First-principles data

Compound  Case  Functional  Remark  Result
AlCl₃ on the GaN(0001) surface with 3/4 ML OH and 1/4 ML H₂O on the top Ga atoms  undissociated, 0.95 molecules/nm²  rev-vdW-DF2//r²SCAN+rVV10  not checked against measurements; the slab has an unscreened polarization field; the surface is metastable, as it has a lower form; a bond of the surface opens  adsorption energy (against half a free Al2Cl6 molecule) -1.91 eV
AlMe3 adsorbed on α-quartz SiO2(0001) with 9.7 F per nm²  undissociated, 0.70 molecules/nm²  HSE06-D3//r²SCAN+rVV10  not checked against measurements; at best metastable, as a reacted form is lower in r2SCAN+rVV10  adsorption energy (against half a free Al2Me6 molecule) 0.06 eV